First-principles data

| Formula | Space group | Case | Method | Remark | Mean radial shift ⟨Δr⟩ of the defect's first neighbours (negative if inward) [Å] | Maximum atomic displacement in the host lattice [Å] |
|---|---|---|---|---|---|---|
| PtPdSi₂ | P2₁/m, No. 11 | neutral V_Pd, supercell size: 32 atoms | r²SCAN | - | -0.099 | 0.268 |
| Au6Si | P4/mmm | neutral Au vacancy (site 2 of 3), 28-atom cell | r²SCAN | - | -0.051 | 0.080 |
| Ni₆ZnAl₈ | R-3, No. 148 | neutral Ni_Al (6-fold site), supercell size: 60 atoms | r²SCAN | - | 0.008 | 0.085 |
| Li₂CrO₂F | P-3m1, No. 164 | neutral V_F, supercell size: 24 atoms | HSE06 | not the ground state | 0.050 | 0.050 |
| In6N5As | P3m1 | neutral In vacancy (site 6 of 6), 36-atom cell | r²SCAN | - | 0.343 | 0.634 |
| LaFe₂Si | R3m, No. 160 | neutral V_Fe (site 2 of 2), supercell size: 32 atoms | r²SCAN | - | -0.043 | 0.199 |
| Rh4ZnGe2 | P4/mmm | neutral Zn vacancy, 28-atom cell | r²SCAN | - | -0.013 | 0.054 |
| MgYSn₂ | I-42m, No. 121 | neutral Y_Mg, supercell size: 32 atoms | r²SCAN | - | 0.094 | 0.149 |
| Al2BiSbO8 | Cmmm | neutral Sb-on-Al antisite, 24-atom cell | r²SCAN | - | 0.029 | 0.105 |
| Hf₃Nb₃TiC₇ | Cm, No. 8 | neutral V_C (site 3 of 7), supercell size: 42 atoms | r²SCAN | - | 0.118 | 0.156 |
| V3Cu | Pm-3n | neutral Cu vacancy, 32-atom cell | GGA-PBEsol | - | -0.038 | 0.038 |
| MgIn2HfO6 | R3 | neutral O vacancy (site 1 of 2), 40-atom cell | r²SCAN | - | -0.048 | 0.511 |
| In4Ga3AlAs8 | Pm | neutral Ga vacancy (site 1 of 3), 32-atom cell | r²SCAN | - | -0.236 | 0.465 |
| PtCu2Al2 | P3m1 | neutral Al vacancy (8-fold site), 30-atom cell | r²SCAN | - | -0.283 | 2.217 |
| Ta₃Si₅C₈ | Pm, No. 6 | neutral V_Ta (site 2 of 3), supercell size: 32 atoms | r²SCAN | - | 0.073 | 0.272 |
| Ca₂YAl₉ | R-3m, No. 166 | neutral Ca_Al (site 2 of 3), supercell size: 48 atoms | r²SCAN | - | 0.146 | 0.173 |
| Ta2AlC MAX phase | P63/mmc | neutral Al vacancy, 32-atom cell | GGA-PBEsol | - | -0.014 | 0.067 |
| MgNbRuAl | F-43m, No. 216 | neutral Mg_Ru, supercell size: 32 atoms | r²SCAN | - | 0.040 | 0.052 |
| WO₃ | P-42₁m, No. 113 | neutral V_W, supercell size: 32 atoms | r²SCAN | - | -0.338 | 2.268 |
| Mn₂CuGe | P4/mmm, No. 123 | neutral V_Ge, supercell size: 32 atoms | r²SCAN | - | -0.013 | 0.063 |
| Cd2Zn4SeTe5 | P3m1 | neutral Cd vacancy (site 2 of 2), 36-atom cell | r²SCAN | - | -0.316 | 0.328 |
| PbCd₂Te₃ | Cm, No. 8 | neutral V_Te (site 2 of 6), supercell size: 36 atoms | HSE06 | - | -0.429 | 2.182 |
| In2GaN3 | P-4m2 | neutral In vacancy (site 2 of 3), 48-atom cell | r²SCAN | - | 0.187 | 0.221 |
| MgHgZn₂Te₄ | R3m, No. 160 | neutral Zn_Mg, supercell size: 32 atoms | r²SCAN | - | -0.096 | 0.139 |